{"compound": "unsupported (100) nanosheet comprising 6 cationic layers of orthorhombic Pca21-ZrO2", "system": "polar along c, each face carrying 1 NH3 per 26 Å² surface cell", "method": "one-shot HSE06 on r²SCAN+rVV10 orbitals and geometries", "remark": "not checked against measurements; sensitive to the arrangement of H; the k-mesh can miss a band edge", "mean ionization potential (IP) of the top and bottom surfaces [eV]": 6.69, "E_vac − E_CBM averaged over both faces [eV]": 1.74, "calculated energy band gap (counting any surface states) [eV]": 4.94}
{"compound": "pristine RuAl (110) facet", "system": "surface Al atom (bonded to 6 Ru and 3 Al, and to 2 C of the adsorbate; 0.1 Å below the adsorbate-free surface's top heavy atom) beside intact adsorbed (benzene)(1,3-cyclohexadiene)ruthenium, areal coverage of 1.00 per square nanometer", "method": "r²SCAN+rVV10", "remark": "partly dissociated, with a bond stretched by over 18%; at best metastable, as a reacted form is lower", "Al-Ru bond length (min) [Å]": 2.46, "largest bonded Al–Ru distance [Å]": 2.60, "minimum Al–Al bond length [Å]": 2.84, "max. Al-Al bond distance [Å]": 3.00, "shortest Al–C bond length to the adsorbate [Å]": 2.31, "d_max(Al–C_ads) [Å]": 2.37}
{"compound": "3C-carborundum", "system": "Si(C), most stable configuration of each charge state", "method": "DFT (r2SCAN)", "remark": "not checked against measurements", "relaxation volume ΔV_rel of the 0 charge state [Å³]": 15.8, "dE_f/dε for biaxial strain in the (001) plane, tension positive, q = 0 [meV/%]": -302, "strain coefficient of the formation energy for uniaxial stress along [110], tension positive, charge state q = 0 [meV/%]": -160}
{"compound": "the reaction acac* + H2O* → Hacac* + OH* on Mo(111)", "system": "Hacac: acetylacetone (enol), acac: acetylacetonate", "method": "rev-vdW-DF2", "remark": "this method missed its lab check", "ETS − EIS, with the reactants adsorbed separately as the initial state [eV]": 0.15}
{"compound": "gaseous CoCl(NH2)", "system": "name: amidochlorocobalt", "method": "ωB97M-V//ωB97X-D3(BJ)", "Co 3d weight in the hole orbital created by vertical ionization [%]": 76, "Co 4s weight in the hole orbital created by vertical ionization [%]": 11, "Cl 3p weight in the hole orbital created by vertical ionization [%]": 10, "root-mean-square (RMS) radius of the orbital from which the electron is removed in vertical ionization [Å]": 1.1}
{"compound": "polar orthorhombic (Pca21) ZrO2 with Ca on 3.12% of the cation sites and compensating vacancies on 1.56% of the O sites", "system": "(111) film at +3% biaxial strain, one quasi-random Zr31CaO63 cell", "method": "r²SCAN+rVV10", "Z*(Ca), mean [e]": 2.53, "Z*(Zr), mean [e]": 5.34, "Z*(O), mean [e]": -2.67}
{"compound": "β-trisilicon tetranitride", "space_group": "P63/m", "system": "Pt(i), charge -2, atom: Pt with 5 Si at 2.47 to 3.10 Å and 9 N at 2.65 to 2.97 Å, part of the defect", "method": "DFT (r2SCAN)", "ground-state Bader charge of Pt [e]": -1.30}
{"compound": "the reaction Ir(MeCp)(chd)* → Ir(cyclo[CH2CHCHCHCHCH])(MeCp)* + H* on Ir(111) precovered with 5.6 NH per nm²", "system": "1.61 nm² cell, chd: 1,3-cyclohexadiene", "method": "harmonic transition-state theory on r²SCAN+rVV10//rev-vdW-DF2", "remark": "the same calculation in rev-vdW-DF2 missed its lab check on clean surfaces' barriers; the layer has a lower arrangement that the search missed; the search may have missed a lower arrangement of the layer; may be too fast, as any rise to the separated fragments isn't counted", "log10 of the forward rate constant in s⁻¹ at 200 °C": 2.2, "log10 of the forward rate constant in s⁻¹ at 300 °C": 4.0, "log10 of the forward rate constant in s⁻¹ at 400 °C": 5.2, "log10(sr) at 300 °C, with sr the reactive sticking coefficient without blocking by the layer": -3.8}
{"compound": "Ga dangling bond (backed by three N) with Ge in place of the Ga near the interface of SiO2 on the polar faces of GaN", "system": "0.7 Å from the SiO2/Ga-face GaN(0001) interface (interface 1), on the GaN side", "method": "TASK", "remark": "one site in one model; the same calculation in HSE06 missed its lab check", "defect transition level (+2/+1) above EV of GaN [eV]": 0.62, "defect transition level (+1/0) above EV of GaN [eV]": 1.40}
{"compound": "Si–O bond cleavage in Si(OH)3-OSi(OH)3 (a cluster model of SiO2) by F⁻ in aqueous solution", "system": "1 M etchant, 2 more waters treated explicitly, associative channel", "method": "LC-ωPBE-D3(BJ)/SMD//B3LYP-D4", "remark": "this method missed its lab check; the change with temperature is unreliable", "log10 of the Eyring rate constant per bond (s⁻¹) at 80 °C and 1 M etchant": 3.3}
{"compound": "e + TiBr2 → Br + TiBr+ + 2e (dissociative ionization, gas phase)", "method": "ωB97M-V//ωB97X-D3(BJ)", "remark": "not checked against measurements", "0 K thermochemical limit for the reaction [eV]": 11.19}
{"compound": "the gas-phase silylation SiCl4 + Si2H6 → SiH3SiCl3 + SiH3Cl", "method": "transition-state theory with Eckart tunneling on ωB97M-V//ωB97X-D3(BJ)", "remark": "not checked against measurements", "high-pressure-limit log₁₀(reaction efficiency per collision) at 100 °C": -41.6, "high-pressure-limit log₁₀(reaction efficiency per collision) at 200 °C": -33.9, "high-pressure-limit log₁₀(reaction efficiency per collision) at 300 °C": -28.8, "high-pressure-limit log₁₀(reaction efficiency per collision) at 400 °C": -25.1}
{"compound": "Ti2N", "space_group": "P42/mnm", "system": "O migration by the interstitial mechanism, at the highest saddle for diffusion in three dimensions, O next to 6 Ti, host N displaced off the lattice sites", "method": "DFT (r2SCAN)", "O vibrational energy ħω (lowest of three modes, frozen host lattice) [meV]": 37, "intermediate ħω of the three localized O modes in a rigid host lattice [meV]": 41, "energy of the highest of the three local vibrational modes of O in a frozen host lattice [meV]": 76}
{"compound": "F_S point defect in suspended monolayer 1T-PtS2", "method": "r²SCAN+rVV10", "stable charge state at midgap Fermi level [e]": 0.00}
{"compound": "C2H2/ε-TaN(10-11) (N-terminated surface)", "method": "optB88-vdW//rev-vdW-DF2", "remark": "the same calculation in rev-vdW-DF2 missed its lab check on binding energies", "harmonic Gibbs free energy of adsorption at 10 Pa and 200 °C [eV]": -2.34, "harmonic Gibbs free energy of adsorption at 10 Pa and 300 °C [eV]": -2.08, "harmonic Gibbs free energy of adsorption at 10 Pa and 400 °C [eV]": -1.82}
{"compound": "c-boron nitride", "system": "Ge(B), +1 charge state, 1 × 10²⁰ defects per cm³, excluding phonon scattering by free carriers", "method": "r²SCAN + T-matrix and Boltzmann transport", "remark": "this method missed its lab check on dopants that give free carriers; the defect's scattering is probably a little low", "lattice contribution to the thermal conductivity at 200 K [W/m·K]": 511, "lattice contribution to the thermal conductivity at 400 K [W/m·K]": 309, "lattice contribution to the thermal conductivity at 600 K [W/m·K]": 262}
{"compound": "tetragonal (P42/nmc) HfO2 with Al on 12.5% of the cation sites and compensating vacancies on 3.12% of the O sites, with the dopants filling adjacent cation planes in turn, normal to the polar phase's a axis", "system": "stress-free, Hf28Al4O62 cell", "method": "r²SCAN+rVV10", "remark": "not checked against measurements; the tetragonal cell is distorted, and is tetragonal only on average; the cell is held, and may deform if free", "orientationally averaged ε∞": 4.52}
{"compound": "MoP", "space_group": "P-6m2", "system": "free-standing 1.2 nm diameter [10-10] nanowire, 44 atoms per repeat, as Mo22P22", "method": "RPBE on rescaled r²SCAN geometries", "remark": "functionals differ widely on its moments", "N(EF) [states/(eV atom)]": 0.642}
{"compound": "RhSi", "space_group": "Pnma", "system": "interstitial Rh", "method": "RPBE", "remark": "not checked against measurements", "effective defect formation energy in the stoichiometric compound at 300 °C [eV]": 3.01}
{"compound": "SiO2 on the polar faces of 4H-SiC (model 4)", "system": "C atom (bonded to 1 H at 1.11 Å and 3 Si at 1.82 to 1.86 Å; bonded to the added H; 1.4 Å into the 4H-SiC from the interface at the Si face (0001) of 4H-SiC) at a regular C-C bond with added H (charge 0; spin moment 1 μB; 1.0 Å into the 4H-SiC from the interface at the Si face (0001) of 4H-SiC) in a stack", "method": "PBEsol ΔSCF on HSE06 geometries", "remark": "atoms' shifts narrowly missed their lab check; one small model of the interface; the passivant doesn't stay bonded at the defect; the named bond stays whole, and another breaks", "initial-state contribution to the C 1s core-level shift relative to the mean line position inside defect-free 4H-SiC [eV]": -0.71, "final-state (FS) part of the carbon 1s photoemission line shift from the interior average of the 4H-SiC in the absence of the defect [eV]": 0.32}
{"compound": "otherwise H-terminated Si(110)", "system": "band of the bend of SiH bonded to three Si (4 modes per cell) at the reacting site after the step SiH2Cl2(g) → SiH2Cl* + Cl* (at two bonded surface atoms (bare Ge and bare Ge)), simulation cell of 1.3 nm²", "method": "DFT-PBEsol", "remark": "not checked against measurements; the product may have lower forms; rough, from few k-points", "IR intensity per cell summed over both in-plane directions [km/mol]": 930}
{"compound": "interstitial O2 in an amorphous In–Ga–Zn oxide with atomic ratio In:Ga:Zn = 2:3:1", "system": "adjacent to a void, where the charge 0 state is a triplet O2 molecule with one O bound to Zn (2.21 Å) and one bound to no metal", "method": "HISS", "remark": "a learned potential made the glass; not checked against measurements, and a related check on crystals missed; one site in one model", "effective two-electron correlation energy (U_eff) [eV]": 0.73}
{"compound": "e + NbOCl3 → Cl + NbOCl2+ + 2e (dissociative ionization, gas phase)", "method": "r²SCAN-D4//ωB97X-D3(BJ)", "remark": "not checked against measurements", "0 K thermochemical limit for the reaction [eV]": 13.14}
{"compound": "dissociation of adsorbed SiClI3 into adsorbed SiI3 and an adsorbed Cl atom on Si-terminated PtSi(011) (axes b < a < c)", "method": "harmonic transition-state theory on rev-vdW-DF2", "remark": "this method missed its lab check on barriers; a pose with a barely broken bond is lower; the path may rise further; it probably has a faster way to split; only an estimate, as no saddle converged", "log10 of the forward rate constant in s⁻¹ at 200 °C": 12.7, "log10 of the forward rate constant in s⁻¹ at 300 °C": 12.7, "log10 of the forward rate constant in s⁻¹ at 400 °C": 12.8, "base-10 logarithm of the per-site reverse rate constant in s⁻¹ at 300 °C and unit coverages": -1.2}
{"compound": "bare W(110) surface", "system": "N atom (in C8H23N4Ti; bonded to 2 C and Ti) of reacted Ti(NMe2)4 (split into C8H23N4Ti (on W) and H (on W)), areal coverage of 0.88 per square nanometer", "method": "r²SCAN on r²SCAN+rVV10 geometries", "remark": "other products may be lower", "Bader charge on N in the ground state [e]": -1.24}
{"compound": "F-terminated m-HfO2(-111) (18.3 F nm⁻²)", "system": "reaction Hf* + 4 F* + 3 Si(CH3)3(OCH3)(g) → Hf vacancy + HfF(OCH3)3(g) + 3 SiF(CH3)3(g) at a top Hf atom (originally bonded to already come out onto the surface, 6.3 Å from its site, and has 6 F), restructured surface, 1.31 nm² supercell", "method": "rev-vdW-DF2//r²SCAN+rVV10", "remark": "r2SCAN+rVV10 missed its lab check on which materials etch; the surface has many rebuilt forms, and lower ones may exist; the surface is metastable, as it has a lower form", "energy change of the overall reaction per etched atom [eV]": 1.97}
{"compound": "NH2NH* → NH2* + NH* on Rh(211)", "method": "harmonic transition-state theory on optB88-vdW//rev-vdW-DF2", "remark": "the same calculation in rev-vdW-DF2 missed its lab check on barriers", "log10 of the forward rate constant in s⁻¹ at 200 °C": 8.4, "log10 of the forward rate constant in s⁻¹ at 300 °C": 9.3, "log10 of the forward rate constant in s⁻¹ at 400 °C": 10.0, "base-10 logarithm of the per-site reverse rate constant in s⁻¹ at 300 °C and unit coverages": -5.4}
{"compound": "the gas-phase dissociative electron attachment e⁻ + Ir(iPr-amd)(CO) → Ir(CO) + iPr-amd⁻", "system": "iPr-amd: N,N'-diisopropylacetamidinato", "method": "ωB97M-V//ωB97X-D3(BJ)", "remark": "not checked against measurements", "0 K thermochemical limit for the reaction [eV]": 1.71}
{"compound": "gaseous InMe2(OH)", "system": "name: hydroxodimethylindium", "method": "ωB97M-V//ωB97X-D3(BJ)", "energy change on structural relaxation of the cation after vertical ionization [eV]": -0.96}
{"compound": "tetragonal LaSi2 (lanthanum disilicide)", "space_group": "I41/amd", "system": "La-Si divacancy", "method": "RPBE + transition-state theory with r²SCAN vibrations", "remark": "the same calculation in r2SCAN missed its lab check on diffusion in compounds; a lower path may exist", "log10(D_defect,c / cm² s⁻¹) at 300 °C": -17.0}
{"compound": "dissociative attachment process e + CH2FCl → F + CH2Cl⁻ in the gas phase", "method": "B2GP-PLYP-D3(BJ)//ωB97X-D3(BJ)", "remark": "not checked against measurements", "0 K thermochemical limit for the reaction [eV]": 4.03}
{"compound": "cubic ZnTe (zinc telluride)", "space_group": "F-43m", "system": "inclusion of four hexagonally stacked layers on (111), upper and lower faces combined", "method": "DFT (r2SCAN)", "expansion normal to the fault plane [Å]": 0.069, "change in electron potential energy across the fault in the direction of the cation face [eV]": -0.036}